Simulation summary

- Cr2TiS4 (C2/m), (100) surface: r2SCAN surface energy 0.52 J/m²
- rhombohedral LaFeO₃, (10-14) slab: r2SCAN surface energy 1.08 J/m²